crystal & functional & remark & common logarithm of an upper bound on the high-pressure-limit rate constant in s⁻¹ at 200 °C & common logarithm of an upper bound on the high-pressure-limit rate constant in s⁻¹ at 300 °C & common logarithm of an upper bound on the high-pressure-limit rate constant in s⁻¹ at 400 °C \\
\hline
gas-phase reaction HfCl3(OSiMe3) → HfCl3 + OSiMe3 & a collision-limit estimate on ωB97M-V//PBE0-D3(BJ) & not checked against measurements & -45.4 & -34.1 & -26.2 \\